First-principles data

formula, symmetry, method, density [g/cm³], energy above competing phases [meV/atom], cohesive energy [eV/atom]
Rb₂K₂ZrPo₄, P-42c, r2SCAN, 4.56, -7, 3.01
lanthanum magnesium nickel nitride (LaMgNiN₃), P2₁/m, r2SCAN, 4.73, 156, 4.74